At the PBEsol level, Hf0.5Zr0.5O2 + 6.25 at.% Sn (cation basis), orthorhombic Pbca, antipolar (clamped to the polar phase's (001) plane at 0% biaxial strain, in its own lowest orientation, one quasi-random Hf15Zr15Sn2O64 cell) (remark: not checked against measurements) shows an energy above the polar Pca2_1 film of -11.4 meV per formula unit.